Computed values

Crystal  Symmetry  System  Theory  Remark  Result  measured
BiNb3(PO4)6  R3  -  r2SCAN  signs depend on the cell's orientation  Pockels coefficient (r33) 1.73 pm/V; Pockels coefficient (r11) -0.74 pm/V; Pockels coefficient (r13) -0.48 pm/V; Pockels coefficient (r22) -0.43 pm/V; Pockels coefficient (r41) -0.30 pm/V; Pockels coefficient (r51) 0.15 pm/V  -
CaMnP2O7  P-1  at 300 K  r2SCAN+U  -  frequency below which heat is carried in 100 nm grains (50%) 79 cm-1; frequency below which heat is carried in 100 nm grains (90%) 264 cm-1  -
ZnN6  P21/c, monoclinic  holes in the valence band  HSE06 + SOC  -  Seebeck coefficient at 300 K (doping 1e+18 per cm³) 691 μV/K; Seebeck coefficient at 300 K (doping 1e+19 per cm³) 493 μV/K; Seebeck coefficient at 300 K (doping 1e+20 per cm³) 294 μV/K; Seebeck coefficient at 300 K (doping 1e+21 per cm³) 98 μV/K  -
ferroelectric RbH2PO4  Fdd2, orthorhombic  -  r2SCAN  -  electronic permittivity 2.24; ionic permittivity 3.59; refractive index 1.50; birefringence 0.033; reflectance below the gap 0.039; electronic polarisability 7.42 Å³ per formula unit  RbH2PO4 (I-42d): refractive index = 1.47 (at 1064.2 nm, along c, 298 K)